Calculated properties

Within rev-vdW-DF2//r2SCAN+rVV10, the reaction H(surface) + 1/2 Cl2(g) → Cl(surface) + 1/2 H2(g) on diamond(111), with one H on each top C atom, after replacing 1.1 H per nm² by Cl (0.88 nm² slab cell) (remark: r2SCAN+rVV10 missed its lab check on metals) is found to have a mean differential reaction energy over the range from zero to this coverage of -0.32 eV.

Within harmonic transition-state theory on RPBE//rev-vdW-DF2, the reaction SiHCl3* → SiCl3* + H* on Ru/Si-terminated CsCl-type RuSi(110) precovered with 6.2 CO per nm² (0.97 nm² cell) (remark: DFT didn't follow the whole path; may be too fast, as any rise to the separated fragments isn't counted; the reactant is unbound in this method, so this means little) is found to have a log10(kf/s⁻¹) at 200 °C of 3.4, a log10(kf/s⁻¹) at 300 °C of 4.9 and a log10(kf/s⁻¹) at 400 °C of 5.9.

Intact adsorbed AlEt3 on bare monoclinic ZrO2(-111) (coverage 0.75 per nm²) was studied in r2SCAN on r2SCAN+rVV10 geometries, where its change in the vacuum energy level from the adsorbate-free to the adsorbate-covered surface equals 0.02 eV.

Mg on Al's site next to N on O's site in α-Al2O3 in R-3c (charge +3, spin 1/2, about C1 symmetry, nucleus: O with 1 N at 1.34 Å and 2 Al at 1.90 to 2.10 Å, 1.34 Å from the atom with the most spin) was studied in HSE06, where its atomic p spin population ρp (PAW sphere) equals 0.123 electrons.

Within PBEsol on HSE06 geometries, a defect pair of substitutional silicon on the hafnium site and substitutional carbon on the oxygen site in ordered Hf0.5Zr0.5O2 in Pc (polar orthorhombic phase, Hf and Zr in alternate (001) planes, charge +1, spin 1/2, on the O site with 2 Hf and 1 Zr at a mean 2.11 Å, about C1 symmetry, nucleus: Hf with 7 O at 2.09 to 2.24 Å, 3.11 Å from the atom with the most spin) (remark: the isotropic part lacks core polarization) is found to have an isotropic component of the ¹⁷⁷Hf hyperfine tensor of 27.7 MHz and an axial part (A∥ − A_iso)/2 of the ¹⁷⁷Hf hyperfine tensor of 1.56 MHz.

Within r²SCAN, a Si dangling bond (backed by three C) with P in place of the Si near the interface of nitrided SiO2 on the polar faces of 4H-SiC (depth 0.7 Å into 4H-SiC measured from interface 1, the (0001) Si face of 4H-SiC facing nitrided SiO2) (remark: one site in one model; not checked against measurements) is found to have a passivation reaction energy (negative if exothermic) exchanging atoms with black P and Si (Fermi level at mid-gap of 4H-SiC) of -0.17 eV.

An ordered monolayer of the carboxylic acid C13H26O2 (R-COOH → RCOO* + ½ H2, R = dodecyl) on Ti(0001) (clean surface) (molecules packed at 4.49 per nm², 1 to a cell) was studied in rev-vdW-DF2 (remark: not checked against measurements; r2SCAN+rVV10's magnetism here may be an artefact; a carboxylate has bent over, and binds through its carbon too; without spin, though the layer may be magnetic), where its average reaction energy per adsorbate (uncoated surface and gas as reference, negative = favourable) equals -5.83 eV and its reaction energy per unit area relative to the uncoated surface and gas-phase molecules (negative = favorable) equals -26.2 eV/nm².

Within RPBE-D3//r2SCAN+rVV10, WF6 on OH/H-terminated GaAs(110), one OH per top Ga and one H per top As (coverage 0.74 per nm², reacted: WOF6 (with O from the surface, on Ga)) (remark: not checked against measurements; the surface is metastable, as it has a lower form; other products may be lower) is found to have a reactive adsorption energy relative to the gas-phase molecule (negative = exothermic) of -0.94 eV.

Ga_i in amorphous ZrO2 (total charge +3, sample mean over the set of cells) was studied in r²SCAN (remark: a learned potential made the glass), where its Ga Bader charge, transition-state configuration of migration equals 1.90 e, its net spin moment at the transition state of migration equals 0.0 Bohr magnetons, its distance between Ga and the closest neighboring atom in the activated state of migration equals 1.81 Å and its E_strain(TS) of the amorphous host, migration equals 6.30 eV.

gaseous Se(NHtBu) (name: (tert-butylamido)selenium) was studied in ωB97M-V//ωB97X-D3(BJ) (remark: not checked against measurements), where its adiabatic electron affinity Eea equals 1.37 eV.

Within RPBE, CrSi2 in P6_222 (C40-type, [2-1-10] tensile loading, transverse and shear stresses relaxed) is found to have a true axial stress σt under 1% tensile strain of 3.46 GPa, a true axial stress σt under 2.5% tensile strain of 8.17 GPa, a true axial stress σt under 5% tensile strain of 14.8 GPa, a true axial stress σt under 7.5% tensile strain of 20.0 GPa, a true axial stress σt under 10% tensile strain of 24.0 GPa and a true axial stress σt under 12.5% tensile strain of 26.9 GPa.

Within DD-RSH-CAM, substitutional phosphorus on the cadmium site in ordered Mg0.75Cd0.25Te in P-43m (ordered alloy) is found to have a closest phosphorus–tellurium distance, charge state +3 of 2.50 Å, a distance of the P atom from the lattice site, charge +3 of 0.02 Å, a closest phosphorus–tellurium distance, charge state +2 of 2.60 Å, a distance of the P atom from the lattice site, charge +2 of 0.01 Å, a closest phosphorus–tellurium distance, charge state +1 of 2.69 Å and a distance of the P atom from the lattice site, charge +1 of 0.01 Å.